formula, system, method, remark, ZPE-uncorrected reaction energy (electronic energies only) [eV], ΔG at 200 °C with each gas at 1 bar [eV], ΔG at 300 °C with each gas at 1 bar [eV], ΔG at 400 °C with each gas at 1 bar [eV]
reaction 2 Ni(CO)4(g) + SiH4(g) → Ni2Si(s) + 8 CO(g) + 2 H2(g), -, RPBE//rev-vdW-DF2, "this method missed its lab check, putting depositions too far uphill", 3.75, -1.09, -2.01, -2.92
reaction WBr5(g) + 9 SiH3Cl(g) → WSi2(s) + 5/2 SiBr2(g) + 9/2 SiCl2(g) + 27/2 H2(g), -, optB88-vdW//rev-vdW-DF2, "this method missed its lab check, putting depositions too far uphill", 5.64, -1.24, -2.52, -3.81
reaction Si3H8(g) → 3 Si(s) + 4 H2(g), -, optB88-vdW//rev-vdW-DF2, not checked against measurements, -0.78, -2.20, -2.47, -2.74
reaction 26 NiSi(s) + Ni(dmap)2(g) → 27/2 Ni2Si(s) + 1/2 Si3N4(s) + SiO2(s) + 10 SiC(s) + 12 H2(g), dmap: 1-dimethylamino-2-propoxide, optB88-vdW//rev-vdW-DF2, "this method missed its lab check, putting depositions too far uphill", -8.70, -17.24, -18.49, -19.74
reaction Ti(CH3)Cl3(g) + 4 SiH2I2(g) → TiSi2(s) + 3/2 SiCl2(g) + 1/2 SiI2(g) + CH4(g) + 7 HI(g), -, r2SCAN+rVV10//rev-vdW-DF2, "this method missed its lab check, putting depositions too far uphill", 6.96, 3.76, 3.16, 2.56
reaction Rh(CH2CHCH2)(CO)2(g) → Rh(s) + 3/2 C2H2(g) + 2 CO(g) + H2(g), -, optB88-vdW//rev-vdW-DF2, "this method missed its lab check, putting depositions too far uphill", 4.47, 1.76, 1.28, 0.80
the reaction Ru(cod)(CO)3(g) + 8 O2(g) → Ru(s) + 8 CO2(g) + 3 CO(g) + 6 H2(g), "cod: 1,5-cyclooctadiene", r2SCAN+rVV10//rev-vdW-DF2, "this method missed its lab check, putting depositions too far uphill", -27.59, -33.57, -34.59, -35.62
reaction 3 Rh(CH2CHCH2)(CO)2(g) + 2 Si2H6(g) → Rh3Si4(s) + 3 CH3CHCH2(g) + 6 CO(g) + 9/2 H2(g), -, rev-vdW-DF2, "this method missed its lab check, putting depositions too far uphill", -3.88, -9.04, -10.06, -11.07
reaction Mo(PhMe)2(g) + 14 HCOOH(g) → Mo(s) + 28 CO(g) + 22 H2(g), -, optB88-vdW//rev-vdW-DF2, "this method missed its lab check, putting depositions too far uphill", 31.96, 2.80, -2.07, -6.97
reaction Mo(N(CH3)2)4(g) + 6 SiH2Cl2(g) → MoSi2(s) + 4 SiHCl3(g) + 4 CH3NCH2(g) + 6 H2(g), -, r2SCAN+rVV10//rev-vdW-DF2, "this method missed its lab check, putting depositions too far uphill", 1.72, -3.24, -4.10, -4.98
reaction 2 Rh(CH2CHCH2)(CO)2(g) + 5 Al(CH3)3(g) → Rh2Al5(s) + 21/2 C2H2(g) + 4 CO(g) + 17 H2(g), -, rev-vdW-DF2, "this method missed its lab check, putting depositions too far uphill", 27.79, 10.29, 7.40, 4.47
the reaction 1/2 Co2(CO)8(g) + 2 SiH4(g) → CoSi2(s) + 4 CO(g) + 4 H2(g), -, r2SCAN+rVV10//rev-vdW-DF2, "this method missed its lab check, putting depositions too far uphill", 1.57, -2.10, -2.79, -3.49
reaction 4/3 RhAl(s) + RhCp(CO)2(g) → 2/3 Al2O3(s) + 7/3 Rh(s) + 23/4 C(s) + 5/4 CH4(g), -, r2SCAN+rVV10//rev-vdW-DF2, "this method missed its lab check, putting depositions too far uphill", -7.96, -7.38, -7.26, -7.13
the reaction Ir(MeCp)(cod)(g) + 9/2 CH3CH2OH(g) → Ir(s) + 9/2 CH3CHO(g) + 7 C2H4(g), "cod: 1,5-cyclooctadiene", RPBE//rev-vdW-DF2, "this method missed its lab check, putting depositions too far uphill", 3.61, -2.37, -3.44, -4.51
reaction CoCp2(g) + AlH(CH3)2(g) → CoAl(s) + 4 CH3CCH(g) + 1/2 H2(g), -, rev-vdW-DF2, "this method missed its lab check, putting depositions too far uphill", 3.94, 1.94, 1.54, 1.16
reaction 3 Mo(PF3)6(g) + 1/2 Si2H6(g) → Mo3Si(s) + 18 PF3(g) + 3/2 H2(g), -, r2SCAN+rVV10//rev-vdW-DF2, "this method missed its lab check, putting depositions too far uphill", 11.50, -2.17, -4.74, -7.26